free-standing single-layer hexagonal BN, one impact of a neutral 25 eV Kr atom, incident along the normal, aimed at a point 0.1 Å from the highest B atom, on a line that passes 0.10 Å from B at the top and 1.38 Å from N at the top, slab at 0 K by r²SCAN molecular dynamics (remark: not checked against measurements; one trajectory, not a mean) → number of broken bonds remaining in the slab 0.00
zinc-blende GaAs (F-43m), C on As's site next to a vacancy of As, net spin 0 μB at charge +2 and 1 μB at charge +1 by DD-r²SCAN (remark: one charge is never the lowest (negative U); such values missed their lab check) → E$_{em}$^vert (e⁻ capture, initial q = +2) 0.58 eV, vertical photoionisation energy for hole release from charge state +2 0.77 eV
transition state for the gas-phase protolysis reaction SiCl(CH$_{3}$)$_{2}$(OCH$_{3}$) + CH$_{3}$OH → SiCl(CH$_{3}$)(OCH$_{3}$)$_{2}$ + CH$_{4}$, on the S = 0 spin surface by ωB97X-D3(BJ) → absolute value of the imaginary frequency 1172 1/cm, silicon–hydrogen interatomic distance for the additional bond joining the reactants 1.87 Å, Mayer bond order for the additional inter-reactant Si-H bond 0.13, net charge of the first reactant fragment from Hirshfeld population analysis -0.15 e
reaction TaH2(NH3)Cp2* → TaH(NH3)Cp2* + H* on N-terminated ε-TaN(10-11) by RPBE//rev-vdW-DF2 (remark: an adsorbate's ring lies on the surface, and has nearly left its metal) → E$_{TS}$ − E$_{IS}$, with the adsorbed reactant as initial state 0.36 eV
V_O near the Si$_{4}$O$_{5}$N$_{2}$/Si(001) interface, 1.3 Å into the Si from interface 2, total charge 0, reaction: Si-Si + H2 → Si-H + H-Si by RPBE (remark: one path at one site in one model; not checked against measurements) → energy of the reaction-path starting point relative to the neutral site and H$_{2}$ at infinite separation 0.86 eV, E$_{TS}$ − E(site⁰) − E(H$_{2}$, gas) 1.84 eV, E$_{FS}$ relative to neutral site + H$_{2}$(g) 0.56 eV
α-cristobalite SiO2(101) with 4.9 single silanols per nm², C atom (in C9H24N3O3Zr; bonded to 2 H, N and C; one of 2 alike) of the adsorbed product of the step O-Zr(NEtMe)3* + O3 → O-Zr(NEtMe)2(NMeCHMe-OOOH)* (earlier: Zr(NEtMe)4 binds at O-H and loses NEtMe as HNEtMe), coverage 0.61 per nm² by r²SCAN+rVV10 (remark: the product may have lower forms) → length of the C–H bond 1.10 Å, length of the C–N bond 1.45 Å, interatomic distance between bonded C atoms 1.52 Å, z − z(top heavy atom of the adsorbate-free surface) 2.6 Å
4H-carborundum, gallium substitutional on silicon neighboring a phosphorus substitutional on silicon, charge-state-specific ground-state geometry by HSE06 (remark: not checked against measurements) → ΔE$_{f}$ (q = 0) at a hydrostatic volume change ΔV/V$_{0}$ = -1.5% 35 meV, ΔE$_{f}$ (q = 0) at a hydrostatic volume change ΔV/V$_{0}$ = +1.5% -34 meV, change in defect formation energy at -2% biaxial strain in the (001) plane for charge state 0 80 meV, change in defect formation energy at +2% biaxial strain in the (001) plane for charge state 0 -85 meV, strain-induced shift in formation energy for the lowest-energy defect orientation, uniaxial stress along [100], -1% strain, q = 0 15 meV, strain-induced shift in formation energy for the lowest-energy defect orientation, uniaxial stress along [100], +1% strain, q = 0 -19 meV
In-Ga-Zn oxide (amorphous, 1:4:1 metal atomic ratio), O atom (bonded to 2 Ga and 2 Zn; 3.76 Å from the defect) at interstitial H (charge +1; as a hydroxyl; nearest metals Zn at 2.5 Å, Ga at 2.5 Å, Ga at 2.6 Å, Zn at 2.6 Å and Ga at 2.7 Å) by HSE06 on r²SCAN geometries (remark: such values missed their lab check; a learned potential made the glass) → ¹⁷O quadrupole coupling constant (C_Q) -2.05 MHz
oxygen interstitial close to the amorphous HfO$_{2}$/amorphous Al$_{2}$O$_{3}$ interface, 0.1 Å into the amorphous Al$_{2}$O$_{3}$ layer from interface #2, charge-0 geometry bonded to 1 Al + 2 Hf + 1 O, charge--2 geometry bonded to 1 Al + 2 Hf by HISS (remark: one site in one model; a metastable level in HSE06; not converged with the cell's size; the same calculation in HSE06 missed its lab check) → (0/-1) charge transition level above the VBM of amorphous HfO$_{2}$ 2.55 eV, (-1/-2) charge transition level above the VBM of amorphous HfO$_{2}$ 1.79 eV
Mn substituting for Si at the tetragonal WSi$_{2}$(110)/Ti-terminated TiN(111) coincidence interface, one solute atom per 0.71 nm², with TiN strained 1.2% and 0.4% to fit a 4:9 surface-cell match at 0.2° rotation by r²SCAN (remark: not checked against measurements; an idealized interface, with no sites tried inside the TiN; the conductor would break within itself first) → ΔE$_{FS}$ of a substitutional solute, bulk WSi$_{2}$ site to WSi$_{2}$ fracture surface (negative if bound) -1.42 eV
a single S adatom on bare tetragonal W2N(001), of the β-Mo2N type by rev-vdW-DF2 (remark: the same calculation in r2SCAN+rVV10 missed its lab check on barriers; the surface is metastable, as it has a lower form) → hopping barrier along the easiest diffusion direction 1.297 eV, surface migration energy by the hopping mechanism, second easiest direction 1.643 eV
zinc blende ZnSe (F-43m), indium substitutional on zinc neighboring interstitial hydrogen, charge 0, C3v symmetry, local vibrational mode: the 2nd highest of 2, a bend or wag of H across its bond to In, 2-fold degenerate by PBEsol at r²SCAN's lattice → harmonic vibrational frequency (64-site supercell, single k-point) 662 1/cm